Crystal  Space group  System  Method  Result
Ru2GeSi  P21/m  -  PET-OMat-S (machine-learned potential)  volume 14.3 Å³/atom
AuInO2  P3m1  -  MACE-MPA-0 (machine-learned potential)  volume 18.1 Å³/atom
In3P2As  Pmm2  +2% biaxial strain in the (001) plane, other dimensions held  GFN1-xTB (tight binding)  energy relative to the unstrained cell 8.573 meV/atom; mean in-plane stress, positive in tension 2.436 GPa
PtSiTa  F-43m  -  MACE-MPA-0 (machine-learned potential)  lowest optical phonon at the zone centre (negative if imaginary) 151.5 cm⁻¹